Crystal; System; Functional; Remark; Result
borophosphosilicate glass with three B and two P to 14 Si (modelled as Si28B6P4O75); reaction P=O + H2 → P(H)-OH of one molecule with one P=O bond, at one 1.45 Å bond picked as typical, with the attacked P bonded to O at 1.45, O at 1.57, O at 1.57 and O at 1.58 Å, and the double bond's O to 1 P; r²SCAN+rVV10; "this method missed its lab check on reaction energies; the glass is a bond-switching model"; ΔE_rxn (vs. free molecule + empty glass, negative = favourable) 0.68 eV
H atom transfer from adsorbed CH3CHCH to the Al-terminated NiAl(100) surface, leaving CH2CHCH*; -; r²SCAN+rVV10//rev-vdW-DF2; not checked against measurements; reaction energy with each species adsorbed separately -0.41 eV
silicon (100) surface in the 2×1 reconstruction with one chlorine atom at each end of every dimer; "etch step (*Si)2(*SiCl)SnCl → the surface without it + SnCl2(g) (SnCl2 leaving, with its neighbour's Cl; Sn in place of the reacting Si atom), periodic slab with a lateral area of 1.18 nm²"; RPBE//r²SCAN+rVV10; "not checked against measurements; for the first to leave a perfect terrace"; ΔE to the adsorbed products, before desorption 3.31 eV
hydroxylated (0001) slab of hexagonal La2O3 bearing 10.0 OH per square nanometer of surface; "reaction O-H* + O-Zr(C5H5)(NMe2)2* → (O)2Zr(C5H5)(NMe2)* + HNMe2 (later ligand exchange; following O-H* + ZrCp(NMe2)3 → O-Zr(C5H5)(NMe2)2* + HNMe2; the grafted Zr is bonded to one O and one OH of the surface), 1.20 nm² slab cell"; ωB97M-V//r²SCAN+rVV10; not checked against measurements; reaction energy including product desorption, at the best site found -0.08 eV
elementary step Al(CH3)ClI* → Al(CH3)Cl* + I* on the Al/Cu-terminated η2-CuAl(001) surface, with cell axes ordered b < c < a; -; optB88-vdW//rev-vdW-DF2; this method puts whole depositions too far uphill; reaction energy with each species adsorbed separately 0.01 eV
(110)-oriented rutile TiO2 whose fluorinated surface holds 5.2 terminal and 5.2 bridging F ligands per square nanometre; etch step *TiF + *O + HF(g) + H2O(g) → *TiF-F + *O-H + H2O(g) (HF splitting its H-F bond over TiF and O, with H2O as the proton's relay), lateral cell area of 1.15 nm²; HSE06-D3(BJ)//r²SCAN+rVV10; "not checked against measurements; an adsorbed atom ends beneath the surface; other bonds change too; sensitive to the slab's thickness; the surface is metastable, as it has a lower form"; energy of reaction at the most favorable site found, from isolated reactants to desorbed products 0.33 eV
the reaction N2O* → NO* + N* on Ru(0001) precovered with 9.8 O per nm²; 1.02 nm² cell; optB88-vdW//rev-vdW-DF2; not checked against measurements; reaction energy with each species adsorbed separately -0.87 eV
α-cristobalite SiO2(101) with 4.9 single silanols per nm²; "reaction O-AlBr2* + H2O → O-AlBr(OH)* + HBr (co-reactant's ligand exchange; following O-H* + AlBr3 → O-AlBr2* + HBr; the grafted Al is bonded to one O and one OH of the surface), 1.63 nm² cell"; rev-vdW-DF2//r²SCAN+rVV10; not checked against measurements; "reaction energy from separated reactants to separated products 0.56 eV; energy of reaction ΔE_r at the most favourable site studied (reactants and products both separated) 0.08 eV"
diamond (111) (H-terminated apart from the reacting site); "reaction SiH2(g) → SiH2* (addition to dangling bonds; one Si atom bonds to the bare site) at a bare C atom, next to an H-covered C atom, in-plane cell area 0.88 nm²"; r²SCAN+rVV10; "not checked against measurements; a structure isn't fully relaxed"; reaction energy relative to the separated reactants -2.69 eV
the reaction CH2CCH2* → CH2CCH* + H* on Co(0001); -; r²SCAN+rVV10//rev-vdW-DF2; "not checked against measurements; the program warned about an electronic state"; reaction energy with each species adsorbed separately -0.80 eV
hydroxylated monoclinic HfO2(-111), with 2.3 terminal OH and 2.3 bridging OH per nm²; reaction O-H* + SiH3Cl → O-SiH3* + HCl (first ligand exchange), 1.31 nm² cell; rev-vdW-DF2//r²SCAN+rVV10; "not checked against measurements; other bonds change too"; "reaction energy from separated reactants to separated products -0.14 eV; ΔE (separated reactants → adsorbed products, before desorption) -0.72 eV; desorption energy of the gas-phase product 0.58 eV"
dissociation AlH(acac)* → AlH* + acac* on the Al/Ru-terminated RuAl(110) surface; acac: acetylacetonate; r²SCAN+rVV10//rev-vdW-DF2; "this method puts whole depositions too far uphill; the slab's lower magnetic state isn't used"; reaction energy with each species adsorbed separately 0.92 eV
elementary step *SiH3I → *SiH2I + *H over Sc/Si-terminated ScSi(010) (lattice parameters ordered c < a < b); -; optB88-vdW//rev-vdW-DF2; "not checked against measurements; a pose with a barely broken bond is lower; a bond is so stretched that an adsorbate may be little more than its pieces"; reaction energy with each species adsorbed separately -0.61 eV
the reaction NiO(iPr-dad)* → NiO* + iPr-dad* on Ni(111); iPr-dad: 1,4-diisopropyl-1,4-diazabutadiene; RPBE//rev-vdW-DF2; this method puts whole depositions too far uphill; reaction energy with each species adsorbed separately 0.87 eV
(000-1)-oriented 4H-SiC in which every outermost carbon atom carries one hydrogen atom; "etch step (*Si)CH3 → *SiH + CH2(g) (CH2 leaving; once the site has reacted with 2 H2), periodic slab with a lateral area of 0.98 nm²"; RPBE//r²SCAN+rVV10; "r2SCAN+rVV10 missed its lab check on desorption; may include the relief of strain in an etched pit; on the hexagonally stacked one of this polytype's two terraces"; reaction energy to separated products 4.10 eV
decomposition of adsorbed CH3NH to adsorbed CH2NH and adsorbed H on silicon-terminated HfSi(210) (indexed with b < c < a); -; rev-vdW-DF2; not checked against measurements; reaction energy with each species adsorbed separately 0.14 eV
bare monoclinic ZrO2(001); "etch step *ZrBr2 + HBr(g) → *ZrBr2-Br + H (on 1 O), where Br is shared with Zr (HBr splitting its H-Br bond; once the site has reacted with 2 HBr), 1.07 nm² cell"; HSE06-D3(BJ)//r²SCAN+rVV10; "not checked against measurements; other bonds change too; the product isn't quite the equation's; the surface is metastable, as it has a lower form"; reaction energy from separated reactants to product 0.55 eV
elementary step NH3* + Cl* → NH2* + HCl* on Si/Ti-terminated Ti5Si3(0001); -; RPBE//rev-vdW-DF2; "not checked against measurements; the program warned about an electronic state"; reaction energy with each species adsorbed separately 2.03 eV
amorphous phase of Zn2SiO4; reaction Zn-O + H2 → Zn-H + H-O of one molecule with one Zn-O bond, at one representative 1.87 Å Zn–O bond, attacked Zn coordinated by 4 O, leaving O by 1 Si and 2 Zn at 111° and 127° to that bond; rev-vdW-DF2 on r²SCAN+rVV10 geometries; "the same calculation in r2SCAN+rVV10 missed its lab check on reaction energies; a learned potential made the glass; the search is unsure in glasses with a metal; reducing the cations instead may be far more favourable"; ΔE_rxn (vs. free molecule + empty glass, negative = favourable) 1.54 eV
the reaction N2H4* → 2 NH2* on Rh(100); -; optB88-vdW//rev-vdW-DF2; not checked against measurements; reaction energy with each species adsorbed separately -1.88 eV
*CH3CH2I → *CH3CHI + *H on Mo(110) predosed with fluorine to 10.7 atoms nm⁻²; simulation cell of 1.12 nm² in the surface plane; r²SCAN+rVV10//rev-vdW-DF2; "not checked against measurements; the layer rearranges into a higher form than its reference, and a lower one may exist; an adsorbed state may be short-lived; the layer has a lower arrangement that the search missed"; reaction energy with each species adsorbed separately 0.02 eV
AlH(CH3O)* dissociation to Al(CH3O)* + H* on the (110) face of Al-terminated D0₂₃ (ZrAl3-type) ZrAl3; -; r²SCAN+rVV10//rev-vdW-DF2; this method puts whole depositions too far uphill; reaction energy with each species adsorbed separately 0.38 eV
hfac ligand stripping from zinc in Zn(hfac)* on Cu(111), with Zn and hfac both remaining adsorbed; hfac: hexafluoroacetylacetonate; r²SCAN+rVV10//rev-vdW-DF2; this method puts whole depositions too far uphill; reaction energy with each species adsorbed separately 0.73 eV
reaction HI* → H* + I* on Al/Cu-terminated θ-CuAl2(101); -; RPBE//rev-vdW-DF2; not checked against measurements; reaction energy with each species adsorbed separately -1.61 eV